Computed values

epsilon-InSe, +0.5% uniaxial strain parallel to [112̄0]
functional: r2SCAN+D3(BJ)
energy relative to the unstrained structure: 0.138 meV per atom
σ_uniaxial (tensile > 0): 0.295 GPa

RuIn3 (P42/mnm), +0.8% uniaxial strain along [110]
functional: MACE-MPA-0 (machine-learned potential)
energy relative to the unstrained structure: 0.550 meV per atom
σ_uniaxial (tensile > 0): 0.966 GPa

PbSnTe₂ (No. 160), +2.4% uniaxial strain parallel to [11̄00]
functional: optB88-vdW
energy relative to the unstrained structure: 2.133 meV per atom
σ_uniaxial (tensile > 0): 0.825 GPa

Cs₂Bi₂O₅ (No. 1), -0.75% uniaxial strain parallel to [100]
functional: BEEF-vdW
energy relative to the unstrained structure: 0.123 meV per atom
σ_uniaxial (tensile > 0): -0.429 GPa

AuLiCuPSe₄ (No. 82), +1.5% axial strain along [001] at fixed cross-section
functional: r²SCAN
energy relative to the unstrained structure: 0.939 meV per atom
σ_uniaxial (tensile > 0): 0.896 GPa

ordered ZnGePSb₀.₅As₀.₅ (No. 1), under biaxial strain of +0.8% in the (001) plane
functional: r²SCAN
energy relative to the unstrained structure: 1.021 meV per atom
mean in-plane stress (negative in compression): 0.896 GPa

HgCd4STe4 (R3m), +1.6% biaxial strain in the (0001) plane
functional: GGA-PBEsol
energy relative to the unstrained structure: 3.783 meV per atom
mean in-plane stress (negative in compression): 1.161 GPa

Cd4Zn3S5Te2 (R3m), +0.5% biaxial strain in the (0001) plane
functional: Stillinger-Weber (force field)
energy relative to the unstrained structure: 0.578 meV per atom
mean in-plane stress (negative in compression): 0.745 GPa